Simulation summary

We ran DFT-PBEsol on WMoSiGe₃ in Cm, #8 and found that its near-Fermi-level density of states (DOS, window half-width ≈ 0.2 eV) is 0.202 states/eV per atom, its Hill shear modulus is 157.8 GPa, its E_Hill is 372.7 GPa, its Hill-averaged Poisson ratio is 0.181, its polycrystalline P-wave velocity is 6.349 km s⁻¹ and its polycrystalline shear wave velocity is 3.962 km s⁻¹.
We ran mBEEF on a film, in (100) orientation, of palladium zirconium antimonide PdZrSb₂ (slab thickness of about 8 Å, surface indexed in the ordered cell) and found that its near-Fermi-level density of states (DOS, window half-width ≈ 0.2 eV) is 0.640 states/eV per atom.
We ran DFT (r2SCAN) on the (110) face of Ti-Ru-Rh-Zn compound TiRuRhZn in P4mm, #99 (4.3 Å thick) (remark: doubtful) and found that its near-Fermi-level density of states (DOS, window half-width ≈ 0.2 eV) is 1.166 states/eV per atom.
We ran hybrid DFT (HSE06) on the (010) face of La-Co-Ag compound La₂CoAg in P2₁/m, #11 (4.5 Å thick) (remark: doubtful) and found that its near-Fermi-level density of states (DOS, window half-width ≈ 0.2 eV) is 0.419 states/eV per atom.
When the (010) face of barium silver nitride Ba₄Ag₂N in P2₁/m, #11 (7.7 Å thick) is calculated with MS-PBEl (remark: doubtful: the cells may differ in a second way, such as a distortion that only some of them made, so their differences needn't come from the stated change), the near-Fermi-level density of states (DOS, window half-width ≈ 0.2 eV) is 0.724 states/eV per atom.
We ran HSE12s on the (010) face of hafnium zirconium tungsten carbide HfZrW₂C₄ in C2/m, #12 (6.3 Å thick) (remark: doubtful) and found that its near-Fermi-level density of states (DOS, window half-width ≈ 0.2 eV) is 0.406 states/eV per atom.
When the (10-11) surface of La4InGa2 in R-3m (13.4 Å film) is calculated with r²SCAN+SOC, the near-Fermi-level density of states (DOS, window half-width ≈ 0.2 eV) is 0.780 states/eV per atom.
When the (11-20) face of Au-In-Bi compound Au₃In₄Bi₃ in P3m1, #156 (4.4 Å thick) is calculated with DFT (r2SCAN), the near-Fermi-level density of states (DOS, window half-width ≈ 0.2 eV) is 0.119 states/eV per atom.
When the (100) face of barium cobalt germanide BaCo₂Ge₂ in I4/mmm, #139 (9.9 Å thick) is calculated with DFT (r2SCAN), the near-Fermi-level density of states (DOS, window half-width ≈ 0.2 eV) is 0.723 states/eV per atom.
When the (100) face of Ag-In-Sn compound Ag₂In₂Sn in P4/mbm, #127 (8.2 Å thick) is calculated with DFT (r2SCAN) (remark: doubtful), the near-Fermi-level density of states (DOS, window half-width ≈ 0.2 eV) is 0.419 states/eV per atom.
We ran HSE12s on Ca5Mg4Y in P4/mmm and found that its near-Fermi-level density of states (DOS, window half-width ≈ 0.2 eV) is 0.883 states/eV per atom.
When the yttrium zinc nickel germanide YZnNiGe₂ in I-4m2, #119 is calculated with BEEF-vdW, the near-Fermi-level density of states (DOS, window half-width ≈ 0.2 eV) is 0.232 states/eV per atom.
We ran hybrid DFT (HSE06) on the (100) face of Ti-V compound TiV₅ in Cmmm, #65 (6.4 Å thick) and found that its near-Fermi-level density of states (DOS, window half-width ≈ 0.2 eV) is 0.994 states/eV per atom.
When TaWMo4 in Cmmm is calculated with DFT (r2SCAN), the near-Fermi-level density of states (DOS, window half-width ≈ 0.2 eV) is 0.451 states/eV per atom.
When the (11-20) face of Ir-Co-Ni compound IrCo₂Ni in P-6m2, #187 (7.8 Å thick) is calculated with DFT-PBEsol, the near-Fermi-level density of states (DOS, window half-width ≈ 0.2 eV) is 1.497 states/eV per atom, the spin polarization near the Fermi level is -48.78 % and the largest on-site spin moment is 1.957 μ_B.
We ran hybrid DFT (HSE06) on the (110) surface of Sc2RuCo in P4/mmm (4.4 Å film) and found that its near-Fermi-level density of states (DOS, window half-width ≈ 0.2 eV) is 0.436 states/eV per atom and its spin polarization near the Fermi level is -1.52 %.